Computed values

r²SCAN ΔSCF on r²SCAN+rVV10 geometries gives a C atom (in C5HF6O2; bonded to H and 2 C) of reacted hexafluoroacetylacetone (enol) (split into C5HF6O2 (on Y) and H (on O)) on bare bixbyite Y2O3(111) (coverage 0.52 per nm²) (remark: its lab check passed, but had no case like this; other products may be lower; less sure, as electrons probably drifted into a level that the hole pulls down) a C 1s BE (vs. E_vac of the adsorbate-free surface, one-point calibration to experiment) of 290.37 eV.
r²SCAN+rVV10 predicts that the etch step *Ni + *Br → NiBr(g) (the Ni is an adatom, and takes Br from the terrace) on (111) surface of nickel carrying 1.2 Br per nm² on the terrace (periodic surface cell, 0.83 nm² in area) (remark: the open-shell product is less sure) has a zero-point energy correction to the reaction energy, products separated of -0.03 eV.
DFT-r2SCAN gives an O atom (bonded to 1 In and 3 Zn; 2.95 Å from the defect) at an O vacancy holding one H (charge +1; as H on metal; the missing O was bonded to 1 In and 3 Zn; nearest metals Zn at 1.8 Å, Zn at 2.0 Å, In at 2.4 Å, Zn at 2.5 Å and Zn at 3.0 Å) in indium zinc oxide (amorphous, 1 In per 3 Zn) (remark: not checked against measurements; a learned potential made the glass; without the cell's charged background, about 0.2 eV higher per unit of positive charge; with the core hole its sign may differ) an initial-state O 1s binding energy relative to the average for oxygen in the defect-free film of 0.33 eV and an O 1s binding energy shift in the initial-state approximation, relative to the same atom without the defect of 0.18 eV.
rev-vdW-DF2 predicts that the reaction MoOCl4* → MoCl4* + O* on Si-terminated Mo3Si(110) precovered with 14.8 H per nm² (1.35 nm² cell) (remark: this method missed its lab check on clean surfaces' barriers; the saddle has no imaginary mode on a rigid slab; the layer rearranges into a higher form than its reference, and a lower one may exist; any barrier to entering the layer is left out; the saddle is mainly another motion than the bond's breaking) has an ETS − E(gas-phase reactant) of -2.27 eV.
LAK + Landauer transport gives Sn occupying the Ni sublattice at the Σ9 (221)[1-10] symmetric tilt boundary of CsCl-structured NiAl (solute coverage of 4.06 nm⁻²) (remark: the same calculation in r2SCAN missed its lab check on pure metals' clean boundaries; a lower structure may exist; may not be converged) a RA_doped − RA_clean of 0.22 fΩ m², a Sharvin-corrected specific resistance of 1.40 fΩ m², a mean reflection coefficient for electrons of 59.7 % and a G/A (Landauer) of 0.4264 ×10¹⁵ S/m².
rev-vdW-DF2 gives Mo((CH3)3CN)2(N(CH3)2)2 adsorbed on Mo(321) precovered with 7.8 H per nm² (slab area 1.67 × 10⁻¹⁴ cm² per cell) (remark: this method missed its lab check on clean surfaces) an E_ads (negative if bound) of -4.12 eV.
rev-vdW-DF2 gives the reaction HCHO* → CH2* + O* on Ir(111) precovered with 1.9 hfac per nm² (1.61 nm² cell, hfac: hexafluoroacetylacetonate) (remark: this method missed its lab check on clean surfaces' barriers; any barrier to entering the layer is left out) an ETS − E(gas-phase reactant) of 0.17 eV.
DFT-PBEsol predicts that O-doped Σ5 (001) twist grain boundary in fcc Al (1 solute atom per 0.80 nm²) (remark: only its sign in r2SCAN was checked against measurements) has a solute-induced change in the work of separation per solute atom in the Rice-Wang model, solute staying where cleavage leaves it (negative = embrittling) of 0.13 eV.
r²SCAN on r²SCAN+rVV10 geometries predicts that intact adsorbed HfCl4 on OH-terminated α-Al2O3(1-102) with terminal and bridging OH densities of 4.1 and 4.1 nm⁻², respectively (at a coverage of 0.82/nm²) (remark: a bond of the surface opens) has an E_vac(with adsorbate) − E_vac(without adsorbate) of 1.17 eV.
ωB97X-D3(BJ) gives the reactant complex of the gas-phase oxygen transfer Rh(hfac)(CO) + N2O → RhO(hfac)(CO) + N2 (singlet; hfac: hexafluoroacetylacetonate) a S − S(separated reactants) at 298 K and 1 bar of -153.7 J/(mol K), a rhodium–nitrogen interatomic distance for the additional bond joining the reactants of 2.01 Å, a Mayer bond order of the extra rhodium–nitrogen bond connecting the two reactant fragments of 0.28 and a Hirshfeld partial charge summed over the first reactant's atoms of -0.10 e.
r²SCAN ΔSCF on HSE06 geometries predicts that a Si atom (bonded to 2 O at 1.59 Å, 1 N at 1.82 Å and 1 Si at 2.37 Å; 1.3 Å from the defect's centre; 1.1 Å into the amorphous SiO2 from the interface at the N face (000-1) of GaN) at an O vacancy (charge 0; 1.3 Å into the amorphous SiO2 from the interface at the N face (000-1) of GaN) in a stack of GaN/SiO2 heterostructure formed on the polar surfaces of GaN (remark: atoms' shifts narrowly missed their lab check; one small model of the interface; the frozen core made Si's shifts 12% too large in test molecules) has a Si 2p chemical shift relative to the same atom in the absence of the defect of -0.61 eV.
r²SCAN-D4//ωB97X-D3(BJ) predicts that the protolytic elimination of HCl from GeCl3I + HI to form GeCl2I2 in the gas phase (remark: the same calculation in ωB97M-V missed its lab check on activation energies) has a H(TS) − H(separated reactants) at 298 K on the singlet (S = 0) surface of 113.8 kJ/mol.
ωB97X-D3(BJ) predicts that the gas-phase protonolysis TS for Sn(CH3O)2Cl2 + CH3OH → Sn(CH3O)3Cl + HCl (singlet PES) has a breaking Sn–Cl bond length of 2.98 Å, a Mayer bond order of the breaking Sn–Cl bond of 0.32, a breaking H–O bond length of 1.36 Å, a Mayer bond order of the breaking H–O bond of 0.24, an incipient Sn–O bond distance of 1.99 Å and a Mayer bond order of the developing tin–oxygen bond of 0.71.
LDA on r²SCAN+rVV10 geometries predicts that a shorted capacitor of wurtzite Al0.75Y0.25N (0001) between Hf(0001) electrodes (8 cation planes thick, ordered alloy with zigzag chains of the rarer cation, hcp Hf strained to fit the film, single domain) (remark: not checked against measurements; the electrode is strained by up to 5.0%; an interface reacted; a band edge may be pinned at the Fermi level) has an out-of-plane electric field Ez inside the film (negative if antiparallel to P) of 3.1 MV/cm.
PBEsol on r²SCAN+rVV10 geometries predicts that Ce-doped BaTiO3 perovskite (1 Ce replacing Ti per 8 f.u.) (space group R3m, zero stress, pseudocubic axes with a ≤ b ≤ c) (remark: not checked against measurements) has an a-axis Born effective charge averaged over the Ba atoms of 2.79 e, a mean barium dynamical effective charge along the b axis of 2.79 e, a ⟨Z*cc⟩ of Ba of 2.79 e, an a-axis Born effective charge averaged over the Ti atoms of 5.71 e, a mean titanium dynamical effective charge along the b axis of 5.71 e and a ⟨Z*cc⟩ of Ti of 5.71 e.
HSE06 on r²SCAN geometries predicts that an O atom (bonded to 4 Zn at 1.94 to 2.10 Å) in gallium zinc oxide (amorphous, 1 Ga per 2 Zn) (pristine structure from quench run 3) (remark: such values missed their lab check; a learned potential made the glass) has a C_Q(¹⁷O) of -2.06 MHz.
DFT-r2SCAN predicts that a Ga atom (bonded to 4 O; 3.74 Å from the defect) at interstitial H (charge -1; as H on metal; nearest metals Ga at 1.7 Å, Zn at 1.8 Å, Ga at 2.2 Å, Zn at 3.0 Å and Ga at 3.1 Å) in amorphous Ga-Zn oxide (Ga:Zn = 2:1) (remark: not checked against measurements; a learned potential made the glass; usually not the lowest form at this charge; without the cell's charged background, about 0.2 eV higher per unit of positive charge; with the core hole its sign may differ) has an initial-state Ga 1s binding energy relative to the average for gallium in the defect-free film of -0.34 eV and a Ga 1s binding energy shift in the initial-state approximation, relative to the same atom without the defect of -0.16 eV.
PBEsol on r²SCAN+rVV10 geometries gives (Gd_Hf, V_O) defect pair at the 180° domain wall parallel to (100) in the polar orthorhombic Pca2₁ phase of HfO2 (tetragonal sense reversed at the wall, polar layers in step, q = +1, defect at (0, 0, 0) and (0.25, -0.25, 0.25) of the non-polar parent cell, 3-fold O, 51 Å²/defect of wall) (remark: not checked against measurements; uncorrected for its images' field, which can attract the wall) a magnitude of the energy change of the defect from one domain to the other of 0.015 eV.
optB88-vdW//rev-vdW-DF2 predicts that the reaction Si2H6* + F* → SiH3SiH2* + HF* on Si-terminated MnP-type RhSi(011) (axes b < a < c) precovered with 10.1 F per nm² (1.58 nm² cell) (remark: the same calculation in rev-vdW-DF2 missed its lab check on clean surfaces' barriers; the layer has a lower arrangement that the search missed; the barrier may be too high, as the path starts above the reactants' lowest state; the surface itself rearranges; the layer rearranges into a lower form than its reference; may include a further rebuilding of the surface; a lower path, on which other bonds change too, may exist; the clean surface was searched harder than the layer; the clean surface's value is doubtful) has a change in transition-state energy from the clean surface, with both energies relative to the gas of 2.02 eV.
rev-vdW-DF2 gives a freestanding 2H-phase WSe2 monolayer with one W atom replaced by Ta under 2% in-plane biaxial compression (remark: depends on the cell's size; a carrier spreads over the cell; not checked against measurements) a formation energy for q = 0, chemical potentials from bcc Ta and bcc W of -0.49 eV.
DFT-HSE06 gives Pt substituting for Pb (Pt_{Pb}) in O6Pb2TiZr (R3m) (Wyckoff 3a site, 9-fold coordinated by O, mean neighbour distance 2.77 Å) (remark: a further charge may be stable; a charge may not be stable) a maximum stable charge state, q_max of 4 e.
RPBE//rev-vdW-DF2 predicts that COOH on the cymene-covered Ru(0001) surface (0.6 cymene nm⁻²) (1.59 nm² cell, cymene: p-cymene) (remark: the same calculation in rev-vdW-DF2 missed its lab check on clean surfaces; the clean surface's cell may differ in width) has a change in E_ads with respect to the pristine surface (positive = less strongly bound) of -0.04 eV.
DFT-r2SCAN gives a Ga atom (bonded to 4 O; 3.23 Å from the defect) at an O vacancy holding one H (charge -1; as H on metal; the missing O was bonded to 3 Ga; nearest metals Ga at 1.6 Å, Ga at 1.7 Å, Ga at 2.2 Å, Ga at 3.2 Å and Ga at 3.3 Å) in gallium zinc oxide (amorphous, 5 Ga per 1 Zn) (remark: not checked against measurements; a learned potential made the glass; metals trap two of the electrons; without the cell's charged background, about 0.2 eV higher per unit of positive charge; with the core hole its sign may differ) an initial-state Ga 1s binding energy relative to the average for gallium in the defect-free film of 0.17 eV and a Ga 1s binding energy shift in the initial-state approximation, relative to the same atom without the defect of 0.00 eV.
optB86b-vdW predicts that sliding parallel WSi2N4 bilayer, from AbBcBbA BcCaCcB to AbBcBbA CaAbAaC stacking (strain: +4% biaxial, stacking order: bottom → top, anions: uppercase) (remark: not checked against measurements) has a shear domain-wall energy per unit length in the FK model of 1.725 eV/nm, an energy per unit length of a tensile strain soliton (FK model) of 2.744 eV/nm and a width of a tensile stacking boundary according to the Frenkel-Kontorova model of 9.87 nm.
DFT-r2SCAN gives Be diffusion by exchange with a vacancy in MoP (P-6m2) (substitutional on the P site, paired with V_P) a Q_Bader(Be), lowest-energy state of 1.14 e, a μ(Be) in the lowest-energy state of 0 μ_B, a relaxation volume in the lowest-energy state of -8.7 Å^3, a nearest beryllium-molybdenum separation in the lowest-energy state of 2.46 Å and a nearest beryllium-phosphorus separation in the lowest-energy state of 3.14 Å.
DFT-r2SCAN gives non-polar orthorhombic (Pbcn) Hf0.5Zr0.5O2 with S on 1.56% of the anion sites (fully relaxed Hf16Zr16O63S supercell, one special quasi-random structure) (remark: not checked against measurements) an energy above the polar orthorhombic phase (Pca2_1) of 27.5 meV per formula unit.
r²SCAN+rVV10 predicts that one N2 molecule on free-standing monolayer h-BN with a divacancy (at the physisorption minimum) (remark: the molecule can also react with the sheet) has a perpendicular distance d of the centre of mass from the sheet's central plane of 3.09 Å, a centre-of-mass distance from the centre of the defect measured parallel to the sheet of 0.40 Å, an acute angle between the molecular axis and the normal to the sheet of 84 °, a net Bader charge on the molecule of -0.01 e, a d_min(N···N), molecule to sheet of 3.28 Å and a minimum distance between N of the molecule and B of the sheet of 3.48 Å.
DFT-PBEsol predicts that interstitial S at the 1/2⟨110⟩ 60° dislocation in Pt (Fm-3m) (Burgers vector 1/2⟨110⟩, line along ⟨110⟩, glide plane (111), one defect per 8.3 Å of line) (remark: the same calculation in r2SCAN missed its lab check in other metals) has a segregation energy to the dislocation, sign chosen so that positive means attraction of 3.32 eV.
LAK on r²SCAN geometries predicts that an H atom (neighbours Zn at 1.59 Å (which has 3 O); nearest O at 2.62 and 2.79 Å; H at 1.83 Å) at two interstitial H from a split H2 (charge 0; as one H on metal and a hydroxyl; the metals nearest to either H are Zn at 1.6 Å, Ga at 2.4 Å, Zn at 2.5 Å, Ga at 2.6 Å and Zn at 2.7 Å) in underdense amorphous InGaZnO4 of density 5.53 g/cm³ (remark: such values missed their lab check, which had only other elements; a learned potential made the glass) has a ²H C_Q of 0.062 MHz and an asymmetry ηQ of the quadrupole coupling tensor of 0.13.
rev-vdW-DF2 predicts that SiH3N(CH3)2 adsorbed on Si-terminated C54-TiSi2(111) precovered with 1.7 C6H6 per nm² (1.82 nm² cell) has a q_Bader(ads) of -0.64 e, a work function change upon adsorption, ΔΦ of -0.26 eV and a wavenumber of the stiffest harmonic adsorbate mode of 3016 cm⁻¹.
r²SCAN on HSE06 geometries predicts that Ti on Hf's site next to interstitial H in HfO2 (Pca21) (charge +2, spin 1/2, about C1 symmetry, nucleus: O with 1 Ti at 2.07 Å, 2 Hf at 2.16 to 2.31 Å and 1 O at 2.23 Å, with the most spin) (remark: the electron may be partly the host's own; in a test radical the isotropic part was over 25% off the all-electron value) has an isotropic part of the ¹⁷O hyperfine tensor of -83.1 MHz and an anisotropic part b of the ¹⁷O hyperfine interaction (A∥ = a_iso + 2b) of -78.5 MHz.
DFT-r2SCAN gives polar orthorhombic (Pca21) ZrO2 with La on 6.25% of the cation sites and compensating vacancies on 1.56% of the O sites (uniform cation-plane-crossing switching path through Pbcm (oxygen crosses), (111) film, ε_biax = +2%, one quasirandom Zr30La2O63 cell) (remark: the same calculation in r2SCAN+rVV10 missed its lab check; real films switch at far lower fields) an Ec (intrinsic, max. path slope, forward) of 16.1 MV/cm and an intrinsic coercive field for backward switching, from the steepest slope of the energy path of 14.9 MV/cm.